According to r²SCAN-D4/SMD//B3LYP-D4, the reaction of HOCl with GeH₂(OH)(GeH₃) in water to give HCl and GeH₂(OH)(OGeH₃) (un-ionized molecules at 1 M in pure water, without explicit solvation) (remark: checked against only a few measurements) has a reaction free energy at 25 °C of -282.6 kJ mol⁻¹.

At the r2SCAN level, a free-standing 1.24 nm thick (010) film of TiSi2 (space group Fddd) (with a the shortest axis and c the longest, 18 atomic layers, both faces Si-terminated and cut 0.72 Å above the next Ti layer, with 4.9 Cl atoms/nm² adsorbed in an ordered layer on the top face) shows a relaxed interlayer distance between layers 1 and 2 from the top of 0.553 Å, a relaxed interlayer distance between layers 2 and 3 from the top of 0.862 Å and a relaxed interlayer distance between layers 3 and 4 from the top of 0.502 Å.

At the rev-vdW-DF2 on r²SCAN+rVV10 geometries level, one N₂ molecule on suspended single-layer 1H-MoS₂ containing an S divacancy made of one vacancy per face, as close together as possible (remark: r2SCAN+rVV10 missed its lab check on the few such cases measured; one such state, which may not be the lowest) shows an energy with respect to the free gas in the chemisorbed configuration of -2.33 eV.

According to r²SCAN with a full core hole, an O atom (of a hydroxyl; neighbours Ga at 1.89 Å (which has 5 O), Zn at 1.95 Å (4 O); H at 0.968 Å; 0.97 Å from the defect) at interstitial H (charge +1; as a hydroxyl; nearest metals Zn at 2.4 Å, Ga at 2.4 Å, Ga at 2.6 Å, Zn at 2.6 Å and Ga at 2.8 Å) in a-GaZnO (Ga:Zn = 2:1) (spectral broadening 1 eV, measured ZnO peak used as the energy calibration standard) (remark: not checked against measurements; a learned potential made the glass; includes a lasting rearrangement of the glass) has an O K-edge absorption cross section at the 1st of 2 peaks of 1.42 Mb and an O K-edge absorption cross section at the 2nd of 2 peaks of 0.57 Mb.

At the r2SCAN level, N on B's site next to N on B's site in h-BN (space group P63/mmc) (at the measured lattice, charge 0, atom: B with 3 N at 1.44 to 1.49 Å, 2.5 Å from the defect) shows a ground-state partial charge on boron from Bader analysis of 2.21 e and a Δq_Bader(B) relative to the pristine bulk of -0.01 e.

At the G0W0@ωB97X-D3(BJ)//ωB97X-D3(BJ) level, gaseous Hf(MeCp)(NMe2) (name: (dimethylamido)(methylcyclopentadienyl)hafnium) (remark: not checked against measurements; a ground state's spin is unsure; spin-contaminated) shows a binding energy of occupied level 1, counted from the highest, with levels of like energy grouped of 5.8 eV, a binding energy of occupied level 2, counted from the highest, with levels of like energy grouped of 8.0 eV, a binding energy of occupied level 3, counted from the highest, with levels of like energy grouped of 8.8 eV, a binding energy of occupied level 4, counted from the highest, with levels of like energy grouped of 9.1 eV, a binding energy of occupied level 5, counted from the highest, with levels of like energy grouped of 10.8 eV and a binding energy of occupied level 6, counted from the highest, with levels of like energy grouped of 12.6 eV.

At the ωB97M-V/SMD//B3LYP-D4 with no outer waters level, [CeF₅(OH)]²⁻ in aqueous solution (oct., spin mult. 1) shows an IAO partial charge of Ce of 1.30 e, a mean IAO partial charge on the F ligands of -0.57 e, an IAO charge on the hydroxide ligand of -0.46 e and a highest IAO charge on any H atom of 0.379 e.

At the PBEsol on HSE06 geometries level, a Be interstitial defect (Beᵢ) in diamond cubic Si (space group Fd3̄m) (charge +1, spin 1/2, about D3d symmetry, nucleus: Si with 4 Si at 2.35 to 2.37 Å, 4.47 Å from the atom with the most spin, mean of 6 alike) shows a spin density integrated over the atom's Voronoi cell of 0.007 electrons.

At the HSE06 on r²SCAN geometries level, an O atom (bonded to 1 In, 1 Ga and 2 Zn; 3.50 Å from the defect) at an O vacancy with one H 3.9 Å away (charge -1; as H on metal; the missing O was bonded to 1 Ga and 3 Zn; the metals nearest to the vacant site are Ga at 1.6 Å, Zn at 1.6 Å, Ga at 2.0 Å, Ga at 3.2 Å and Ga at 3.3 Å) in amorphous phase of In-Ga-Zn-O with 1:3:2 cation stoichiometry (remark: such values missed their lab check; a learned potential made the glass; it may ionize in a larger cell; metals trap two of the electrons, and in HSE06 such forms are almost never as stable as charge +1) shows a ¹⁷O NMR quadrupolar coupling parameter C_Q of -1.36 MHz.

According to HSE06, an O vacancy with 2 N in place of 2 O beside it near the interface of amorphous Al2O3 on amorphous InGaZnO4 (0.4 Å into the amorphous Al2O3 from interface 2) (remark: one site in one model; involves a charge at which two N have bonded as N2 or its anion) has a net spin polarization N↑ − N↓ in charge state +5 of 1 μ_B and a largest atomic Hirshfeld spin population, on N, charge state +5 of 0.41 μ_B.

At the harmonic transition-state theory on rev-vdW-DF2 level, the reaction CCCHCHCO* → CHCHCC* + CO* on Ir(100) (remark: this method missed its lab check on barriers) shows a base-10 logarithm of the forward reaction rate constant in s⁻¹ at 200 °C of 9.7, a base-10 logarithm of the forward reaction rate constant in s⁻¹ at 300 °C of 10.4, a base-10 logarithm of the forward reaction rate constant in s⁻¹ at 400 °C of 10.8 and a log10 of the reverse reaction rate per site in s⁻¹ at unit coverages and 300 °C of 1.6.

At the PBEsol (partly with r²SCAN force constants) + T-matrix and Boltzmann transport level, a Si interstitial defect (Siᵢ) in bixbyite In₂O₃ (defect charge +4, carrier-phonon scattering not included) (remark: the same calculation in r2SCAN missed its lab check on dopants that give free carriers; the defect's scattering is probably a little low) shows a threshold defect concentration (10% decrease in lattice thermal conductivity κ_lat, 300 K) of 1.3e+19 cm^-3 and a threshold defect concentration (50% decrease in lattice thermal conductivity κ_lat, 300 K) of 2.2e+20 cm^-3.